1. short-circuited Rh(111)/Hf0.5Zr0.5O2(111)/Rh(111) capacitor with the film in the ferroelectric Pca2_1 phase, 6 cation planes thick, ordered alloy, fcc Rh strained to fit the film, abrupt single-domain model, polarization counted from cubic fluorite, with 1/2 O removed and 1/2 F added for each outermost cation at its top interface, polarized toward the top interface: HSE06 band edges on the r2SCAN+rVV10 line-up (remark: this method missed its lab check) electron barrier (interface that the polarization points away from) 2.45 eV, electron barrier (interface that the polarization points toward) 2.42 eV, hole barrier (interface that the polarization points away from) 3.28 eV, hole barrier (interface that the polarization points toward) 3.31 eV
2. polar Pca2_1 Hf0.5Zr0.5O2(001) slab between the (110) faces of two tungsten electrodes shorted together, 8 cation planes thick, ordered alloy, bcc W strained to fit the film, abrupt single-domain model, polarization counted from cubic fluorite, with Ti in place of all the outermost cations at its top interface, polarized toward the top interface: PBEsol with a finer k-mesh on r2SCAN+rVV10 geometries (remark: the same calculation in HSE06 missed its lab check) electron barrier (interface that the polarization points toward) 1.87 eV
3. polar Pca2_1 ZrO2(001) slab between the (110) faces of two tungsten electrodes shorted together, 8 cation planes thick, bcc W strained to fit the film, abrupt single-domain model, polarization counted from cubic fluorite, with 1/2 O removed and 1/2 F added for each outermost cation at its top interface, polarized toward the top interface: PBEsol with a finer k-mesh on r2SCAN+rVV10 geometries (remark: the same calculation in HSE06 missed its lab check) electron barrier (interface that the polarization points away from) 1.30 eV, electron barrier (interface that the polarization points toward) 1.27 eV, hole barrier (interface that the polarization points away from) 2.55 eV, hole barrier (interface that the polarization points toward) 2.57 eV
4. WN(0001)/w-Zn0.67Mg0.33O(0001)/WN(0001) junction in short circuit with N termination of both electrodes, 8 cation planes thick, ordered alloy with zigzag chains of the rarer cation, NiAs-type WN strained to fit the film, abrupt single-domain model: HSE06 band edges on the r2SCAN+rVV10 line-up (remark: this method missed its lab check; an electrode reconstructed; carriers spilled into the film in r2SCAN+rVV10, so barriers and fields reflect a pinned band edge, not the interface) electron barrier (interface that the polarization points away from) 2.64 eV, electron barrier (interface that the polarization points toward) 2.13 eV, hole barrier (interface that the polarization points away from) 0.83 eV, hole barrier (interface that the polarization points toward) 1.35 eV
5. a shorted capacitor of tetragonal (P4mm) PbZr0.5Ti0.5O3 (001) between Rh-ended RhAl(001) electrodes, 16 cation planes thick, ending in (Zr,Ti)O2 below and PbO above, ordered alloy, CsCl-type RhAl strained to fit the film, abrupt single-domain model, polarized toward the top interface: r2SCAN+rVV10 (remark: the same calculation in HSE06 missed its lab check; the electrode is strained by up to 5.2%) electron barrier (interface that the polarization points away from) 1.53 eV, electron barrier (interface that the polarization points toward) 1.06 eV, hole barrier (interface that the polarization points away from) 1.28 eV, hole barrier (interface that the polarization points toward) 1.75 eV
6. slab of hexagonal wurtzite Al0.67Sc0.33N(0001) in contact on both sides with the (0001) surface of short-circuited ruthenium electrodes, 8 cation planes thick, ordered alloy with zigzag chains of the rarer cation, hcp Ru strained to fit the film, abrupt single-domain model, with 1 N added for each outermost cation at its top interface, polarized toward the top interface: PBEsol on r2SCAN+rVV10 geometries (remark: the same calculation in HSE06 missed its lab check) electron barrier (interface that the polarization points away from) 1.24 eV, electron barrier (interface that the polarization points toward) 1.65 eV, hole barrier (interface that the polarization points away from) 1.65 eV, hole barrier (interface that the polarization points toward) 1.24 eV
7. wurtzite Ga0.67Sc0.33N(0001) film sandwiched between two Rh(111) electrodes under short-circuit boundary conditions, 8 cation planes thick, ordered alloy with zigzag chains of the rarer cation, fcc Rh strained to fit the film, abrupt single-domain model: PBEsol on r2SCAN+rVV10 geometries (remark: the same calculation in HSE06 missed its lab check) electron barrier (interface that the polarization points away from) 1.60 eV, electron barrier (interface that the polarization points toward) 1.88 eV, hole barrier (interface that the polarization points away from) 1.46 eV, hole barrier (interface that the polarization points toward) 1.17 eV
8. (0001)-oriented wurtzite Al0.86Sc0.14N between short-circuited vanadium-terminated VN(111) electrodes, 8 cation planes thick, ordered alloy with zigzag chains of the rarer cation, rock-salt VN strained to fit the film, abrupt single-domain model: PBEsol with a finer k-mesh on r2SCAN+rVV10 geometries (remark: the same calculation in HSE06 missed its lab check) electron barrier (interface that the polarization points away from) 0.94 eV, electron barrier (interface that the polarization points toward) 1.78 eV, hole barrier (interface that the polarization points away from) 2.49 eV, hole barrier (interface that the polarization points toward) 1.65 eV
9. a shorted capacitor of wurtzite Ga0.67Sc0.33N (0001) between Hf(0001) electrodes, 8 cation planes thick, ordered alloy with zigzag chains of the rarer cation, hcp Hf strained to fit the film, single domain: spin-polarized r2SCAN+rVV10 on geometries relaxed without spin (remark: the same calculation in HSE06 missed its lab check; an interface reacted; rough, as the potential in the film isn't linear) electron barrier (interface that the polarization points away from) 0.83 eV, electron barrier (interface that the polarization points toward) 1.31 eV, hole barrier (interface that the polarization points away from) 2.59 eV, hole barrier (interface that the polarization points toward) 2.11 eV
10. short-circuited MIM structure (insulator: wurtzite AlN(0001), electrodes: HfN(110)), 8 cation planes thick, rock-salt HfN strained to fit the film, abrupt single-domain model: PBEsol with a finer k-mesh on r2SCAN+rVV10 geometries (remark: the same calculation in HSE06 missed its lab check) electron barrier (interface that the polarization points away from) 2.45 eV, electron barrier (interface that the polarization points toward) 1.39 eV, hole barrier (interface that the polarization points away from) 1.74 eV, hole barrier (interface that the polarization points toward) 2.80 eV
11. a shorted capacitor of polar (Pca21) Hf0.5Zr0.5O2 (001) between Ti-ended TiN(111) electrodes, 8 cation planes thick, ordered alloy, rock-salt TiN strained to fit the film, abrupt single-domain model, polarization counted from cubic fluorite, with Ru in place of the metal of the electrode's first plane at its top interface, polarized away from the top interface: spin-polarized r2SCAN+rVV10 on geometries relaxed without spin (remark: the same calculation in HSE06 missed its lab check; the film became distorted at an interface) electron barrier (interface that the polarization points away from) 1.35 eV, electron barrier (interface that the polarization points toward) 0.36 eV, hole barrier (interface that the polarization points away from) 3.22 eV, hole barrier (interface that the polarization points toward) 4.21 eV
12. short-circuited Ir(111)/Hf0.5Zr0.5O2(111)/Ir(111) capacitor with the film in the ferroelectric Pca2_1 phase, 6 cation planes thick, ordered alloy, fcc Ir strained to fit the film, abrupt single-domain model, polarization counted from cubic fluorite, with 1/2 N added for each outermost cation at its top interface, polarized away from the top interface: r2SCAN+rVV10 (remark: the same calculation in HSE06 missed its lab check) electron barrier (interface that the polarization points away from) 2.83 eV, electron barrier (interface that the polarization points toward) 2.33 eV, hole barrier (interface that the polarization points away from) 1.74 eV, hole barrier (interface that the polarization points toward) 2.25 eV
13. polar Pca2_1 Hf0.5Zr0.5O2(001) slab between the (110) faces of two molybdenum electrodes shorted together, 8 cation planes thick, ordered alloy, bcc Mo strained to fit the film, abrupt single-domain model, polarization counted from cubic fluorite, with Mg in place of all the outermost cations and 1 O removed for each outermost cation at its top interface, polarized away from the top interface: PBEsol with a finer k-mesh on r2SCAN+rVV10 geometries (remark: the same calculation in HSE06 missed its lab check; the film became distorted at an interface) electron barrier (interface that the polarization points away from) 2.22 eV, electron barrier (interface that the polarization points toward) 1.16 eV, hole barrier (interface that the polarization points away from) 1.83 eV, hole barrier (interface that the polarization points toward) 2.89 eV
14. polar Pca2_1 ZrO2(001) slab between the (110) faces of two molybdenum electrodes shorted together, 8 cation planes thick, bcc Mo strained to fit the film, abrupt single-domain model, polarization counted from cubic fluorite, with 1 O removed for each outermost cation at its top interface, polarized toward the top interface: r2SCAN+rVV10 (remark: the same calculation in HSE06 missed its lab check) electron barrier (interface that the polarization points away from) 1.29 eV, electron barrier (interface that the polarization points toward) 0.43 eV, hole barrier (interface that the polarization points away from) 3.12 eV, hole barrier (interface that the polarization points toward) 3.99 eV
15. polar Pca2_1 HfO2(001) slab between the (110) faces of two tungsten electrodes shorted together, 8 cation planes thick, bcc W strained to fit the film, abrupt single-domain model, polarization counted from cubic fluorite, with 1 O removed for each outermost cation at its top interface, polarized away from the top interface: RPBE on r2SCAN+rVV10 geometries (remark: the same calculation in HSE06 missed its lab check) electron barrier (interface that the polarization points away from) 1.58 eV, electron barrier (interface that the polarization points toward) 2.20 eV, hole barrier (interface that the polarization points away from) 3.02 eV, hole barrier (interface that the polarization points toward) 2.40 eV
16. HfO2(001) thin-film capacitor (polar Pca21 phase, NiO2-terminated LaNiO3(001) electrodes, short-circuited), 8 cation planes thick, cubic perovskite LaNiO3 strained to fit the film, abrupt single-domain model, polarization counted from cubic fluorite: HSE06 band edges on the r2SCAN+rVV10 line-up (remark: this method missed its lab check; the electrode is strained by up to 6.6%; an electrode reconstructed; sensitive to spin; a band edge is near the Fermi level in r2SCAN+rVV10, so carriers may spill into the film) electron barrier (interface that the polarization points away from) 5.27 eV, electron barrier (interface that the polarization points toward) 5.09 eV, hole barrier (interface that the polarization points away from) 0.85 eV, hole barrier (interface that the polarization points toward) 1.03 eV
17. (0001)-oriented wurtzite Ga0.67Sc0.33N between short-circuited aluminum-terminated RuAl(001) electrodes, 8 cation planes thick, ordered alloy with zigzag chains of the rarer cation, CsCl-type RuAl strained to fit the film, abrupt single-domain model: HSE06 band edges on the r2SCAN+rVV10 line-up (remark: this method missed its lab check) electron barrier (interface that the polarization points away from) 1.56 eV, electron barrier (interface that the polarization points toward) 1.34 eV, hole barrier (interface that the polarization points away from) 2.76 eV, hole barrier (interface that the polarization points toward) 2.98 eV
18. Pt(001)/P4mm-BaTiO3(001)/Pt(001) junction in short circuit, 17 cation planes thick, ending in TiO2, fcc Pt strained to fit the film, abrupt single-domain model, with Sn in place of all the outermost cations at its top interface, polarized toward the top interface: PBEsol on r2SCAN+rVV10 geometries (remark: the same calculation in HSE06 missed its lab check) electron barrier (interface that the polarization points away from) 0.36 eV, electron barrier (interface that the polarization points toward) 1.34 eV, hole barrier (interface that the polarization points away from) 1.48 eV, hole barrier (interface that the polarization points toward) 0.50 eV
19. a shorted capacitor of monoclinic (P21/c) HfO2 (001) between O-ended IrO2(100) electrodes, 8 cation planes thick, clamped to the polar phase's lattice, twofold axis a along the polar phase's long axis, rutile IrO2 strained to fit the film, abrupt single-domain model: PBEsol with a finer k-mesh on r2SCAN+rVV10 geometries (remark: the same calculation in HSE06 missed its lab check; the electrode is strained by up to 5.1%; an electrode reconstructed) electron barrier (mean of both interfaces) 2.25 eV, hole barrier (mean of both interfaces) 1.79 eV
20. Al(001)/P4mm-PbTiO3(001)/Al(001) junction in short circuit, 16 cation planes thick, ending in TiO2 below and PbO above, fcc Al strained to fit the film, abrupt single-domain model, polarized away from the top interface: RPBE on r2SCAN+rVV10 geometries (remark: the same calculation in HSE06 missed its lab check; an electrode reconstructed; sensitive to the k-mesh; carriers spilled into the film in r2SCAN+rVV10, so barriers and fields reflect a pinned band edge, not the interface) electron barrier (interface that the polarization points away from) 0.23 eV, electron barrier (interface that the polarization points toward) -0.53 eV, hole barrier (interface that the polarization points away from) 1.46 eV, hole barrier (interface that the polarization points toward) 2.22 eV
21. (001)-oriented polar orthorhombic Hf0.5Zr0.5O2 film (space group Pca2_1) between two short-circuited CoAl(110) electrodes, 8 cation planes thick, ordered alloy, CsCl-type CoAl strained to fit the film, abrupt single-domain model, polarization counted from cubic fluorite: RPBE on r2SCAN+rVV10 geometries (remark: the same calculation in HSE06 missed its lab check; the electrode is strained by up to 6.9%; sensitive to spin) electron barrier (interface that the polarization points away from) 1.11 eV, electron barrier (interface that the polarization points toward) 2.22 eV, hole barrier (interface that the polarization points toward) 1.95 eV
22. t-KNbO3(001) (space group P4mm) between Ru-terminated RuAl(001) electrodes in short circuit, 16 cation planes thick, ending in NbO2 below and KO above, CsCl-type RuAl strained to fit the film, abrupt single-domain model, polarized away from the top interface: RPBE on r2SCAN+rVV10 geometries (remark: the same calculation in HSE06 missed its lab check; the electrode is strained by up to 5.8%; sensitive to the k-mesh; carriers spilled into the film in r2SCAN+rVV10, so barriers and fields reflect a pinned band edge, not the interface) electron barrier (interface that the polarization points away from) 0.08 eV, electron barrier (interface that the polarization points toward) -0.39 eV, hole barrier (interface that the polarization points away from) 1.56 eV, hole barrier (interface that the polarization points toward) 2.03 eV
23. wurtzite Ga0.67Sc0.33N(0001) film sandwiched between two Cu(111) electrodes under short-circuit boundary conditions, 8 cation planes thick, ordered alloy with zigzag chains of the rarer cation, fcc Cu strained to fit the film, abrupt single-domain model: HSE06 band edges on the r2SCAN+rVV10 line-up (remark: this method missed its lab check) electron barrier (interface that the polarization points away from) 2.16 eV, electron barrier (interface that the polarization points toward) 2.19 eV, hole barrier (interface that the polarization points away from) 2.16 eV, hole barrier (interface that the polarization points toward) 2.13 eV
24. t-BaTiO3(001) (space group P4mm) between Co-terminated CoAl(001) electrodes in short circuit, 17 cation planes thick, ending in TiO2, CsCl-type CoAl strained to fit the film, abrupt single-domain model: self-consistent HSE06 on r2SCAN+rVV10 geometries (remark: the same calculation in HSE06 missed its lab check; carriers spilled into the film in r2SCAN+rVV10, so barriers and fields reflect a pinned band edge, not the interface; a hybrid is unreliable in the metal) electron barrier (interface that the polarization points away from) 1.09 eV, electron barrier (interface that the polarization points toward) 0.38 eV, hole barrier (interface that the polarization points away from) 2.23 eV, hole barrier (interface that the polarization points toward) 2.94 eV
25. tetragonal P4mm PbZr0.5Ti0.5O3(001) slab between two TiC(001) contacts held at the same potential, 17 cation planes thick, ending in PbO, ordered alloy, rock-salt TiC strained to fit the film, abrupt single-domain model: TASK on r2SCAN+rVV10 geometries (remark: the same calculation in HSE06 missed its lab check; the electrode is strained by up to 7.7%; a band edge is near the Fermi level in r2SCAN+rVV10, so carriers may spill into the film) electron barrier (interface that the polarization points away from) 1.76 eV, electron barrier (interface that the polarization points toward) 0.04 eV, hole barrier (interface that the polarization points away from) 1.67 eV, hole barrier (interface that the polarization points toward) 3.39 eV
26. a shorted capacitor of wurtzite Al0.86B0.14N (0001) between Si-ended NiSi2(111) electrodes, 8 cation planes thick, ordered alloy with zigzag chains of the rarer cation, fluorite-type NiSi2 strained to fit the film, abrupt single-domain model: HSE06 band edges on the r2SCAN+rVV10 line-up (remark: this method missed its lab check; the electrode is strained by up to 5.8%; an electrode reconstructed) electron barrier (interface that the polarization points away from) 2.23 eV, electron barrier (interface that the polarization points toward) 2.94 eV, hole barrier (interface that the polarization points away from) 3.72 eV, hole barrier (interface that the polarization points toward) 3.01 eV
27. (001)-oriented polar orthorhombic Hf0.5Zr0.5O2 film (space group Pca2_1) between two short-circuited RuAl(110) electrodes, 8 cation planes thick, ordered alloy, CsCl-type RuAl strained to fit the film, abrupt single-domain model, polarization counted from cubic fluorite, with 1/2 F added for each outermost cation at its top interface, polarized toward the top interface: RPBE on r2SCAN+rVV10 geometries (remark: the same calculation in HSE06 missed its lab check) electron barrier (interface that the polarization points away from) 1.49 eV, electron barrier (interface that the polarization points toward) 1.96 eV, hole barrier (interface that the polarization points away from) 2.66 eV, hole barrier (interface that the polarization points toward) 2.19 eV
28. polar Pca2_1 HfO2(001) slab between the (0001) faces of two zirconium electrodes shorted together, 8 cation planes thick, hcp Zr strained to fit the film, abrupt single-domain model, polarization counted from cubic fluorite: PBEsol with a finer k-mesh on r2SCAN+rVV10 geometries (remark: the same calculation in HSE06 missed its lab check; the electrode is strained by up to 7.1%; an electrode reconstructed) electron barrier (interface that the polarization points away from) 0.92 eV, electron barrier (interface that the polarization points toward) 1.15 eV, hole barrier (interface that the polarization points away from) 3.47 eV, hole barrier (interface that the polarization points toward) 3.24 eV
29. wurtzite Al0.67Sc0.33N(0001) film sandwiched between two Mo(110) electrodes under short-circuit boundary conditions, 8 cation planes thick, ordered alloy with zigzag chains of the rarer cation, bcc Mo strained to fit the film, single domain, with Ga in place of all the outermost cations at its top interface, polarized away from the top interface: PBEsol with a finer k-mesh on r2SCAN+rVV10 geometries (remark: the same calculation in HSE06 missed its lab check; an interface reacted) electron barrier (interface that the polarization points away from) 0.45 eV, electron barrier (interface that the polarization points toward) 1.23 eV, hole barrier (interface that the polarization points away from) 2.51 eV, hole barrier (interface that the polarization points toward) 1.74 eV
30. shorted capacitor with O-ended RuO2(100) electrodes on both sides of monoclinic (P21/c) HfO2 (001), 8 cation planes thick, clamped to the polar phase's lattice, twofold axis a along the polar phase's long axis, rutile RuO2 strained to fit the film, single domain: PBEsol on r2SCAN+rVV10 geometries (remark: the same calculation in HSE06 missed its lab check; an electrode reconstructed; an interface reacted) electron barrier (mean of both interfaces) 2.59 eV, hole barrier (mean of both interfaces) 1.47 eV
31. wurtzite Al0.67Sc0.33N(0001) film sandwiched between two Nb(111) electrodes under short-circuit boundary conditions, 8 cation planes thick, ordered alloy with zigzag chains of the rarer cation, bcc Nb strained to fit the film, abrupt single-domain model: HSE06 band edges on the r2SCAN+rVV10 line-up (remark: this method missed its lab check; the electrode is strained by up to 5.3%) electron barrier (interface that the polarization points away from) 1.42 eV, electron barrier (interface that the polarization points toward) 1.22 eV, hole barrier (interface that the polarization points away from) 2.77 eV, hole barrier (interface that the polarization points toward) 2.98 eV
32. ferroelectric Pca2_1 ZrO2(001) film sandwiched between Ti-terminated TiN(111) electrodes under short-circuit conditions, 8 cation planes thick, rock-salt TiN strained to fit the film, abrupt single-domain model, polarization counted from cubic fluorite, with 1 O added for each outermost cation at its top interface, polarized away from the top interface: PBEsol on r2SCAN+rVV10 geometries (remark: the same calculation in HSE06 missed its lab check) electron barrier (interface that the polarization points away from) 1.13 eV, electron barrier (interface that the polarization points toward) 0.50 eV, hole barrier (interface that the polarization points away from) 2.74 eV, hole barrier (interface that the polarization points toward) 3.36 eV